Task: estimate the PBEsol on HSE06 geometries result for As on N's site next to Mn on Ga's site in wurtzite GaN (P63mc) (charge -1, spin 5/2, about C3v symmetry, nucleus: Ga with 4 N at 1.90 to 1.99 Å, 2.84 Å from the atom with the most spin, mean of 3 alike) (remark: the isotropic part lacks core polarization).
Answer: ⁶⁹Ga isotropic hyperfine coupling 3.35 MHz and ⁶⁹Ga anisotropic hyperfine parameter b (A∥ = a + 2b) -0.61 MHz